{"compound": "a free-standing (112) film of 8 cation layers cut from tetragonal (P42/nmc) HfO2", "system": "indexed on a 3.6 × 3.6 × 5.2 Å cell, bare", "method": "HSE06 on r2SCAN+rVV10 geometries", "remark": "this method missed its lab check; it may have no barrier to the lower form; only metastable; the k-mesh can miss a band edge", "depth of the bulk valence band maximum below the higher of the two surface vacuum levels [eV]": 6.92, "ionisation potential from the bulk valence band maximum at the lower-vacuum-level face [eV]": 6.89}